Computed values

* rhombohedral ZnIn₄P₄S [R3m, rhombohedral]: r2SCAN+rVV10 effective mass of electrons 0.10 m_e
* monoclinic BaAgAuSiSe₄ [C2, monoclinic]: HSE effective mass of electrons 0.25 m_e
* trigonal Rb₂LiIrBr₆ [P-3m1, trigonal]: r²SCAN effective mass of electrons 1.01 m_e
* monoclinic Ca₂Ga₂Al₂Se₇S [Pm, monoclinic]: r2SCAN+rVV10 effective mass of electrons 0.45 m_e
* triclinic Lu₃AuO₆ [P-1, triclinic]: r2SCAN+rVV10 effective mass of electrons 1.72 m_e
* triclinic Y₂Cu₂Sn₂Se₅S [P1, triclinic]: r²SCAN (remark: doubtful: this method may have relaxed the cell to another structure than the given one) effective mass of electrons 0.54 m_e
* MgTiRhAl [F-43m]: r²SCAN effective mass of electrons 1.38 m_e
* CaAl2S4 [I422]: r²SCAN (remark: doubtful) effective mass of electrons 0.56 m_e
* monoclinic Y₂CuAgSe₄ [Cm, monoclinic]: AK13 (remark: doubtful) effective mass of electrons 1.12 m_e
* cubic Li₉NTe₃ [Pm-3m, cubic]: r²SCAN effective mass of electrons 0.32 m_e
* tetragonal Na₂MoOBr₅ [I4mm, tetragonal]: r²SCAN (remark: not the ground state; doubtful: it relaxed to a cell whose proportions differ from the given one's by over 8%) effective mass of electrons 1.66 m_e
* rhombohedral Sr₂AuP [R-3m, rhombohedral]: rMS-RPBEl effective mass of electrons 0.29 m_e
* monoclinic AgGa₂S₃I [Cm, monoclinic]: r2SCAN+SOC effective mass of electrons 0.24 m_e
* monoclinic ScAsSe₃ [P2₁/m, monoclinic]: TASK (remark: doubtful) effective mass of electrons 0.37 m_e
* monoclinic Ge₂O₃ [P2₁/c, monoclinic]: LAK effective mass of electrons 0.90 m_e
* orthorhombic BeSnPAs [I2₁2₁2₁, orthorhombic]: LMBJ effective mass of electrons 0.35 m_e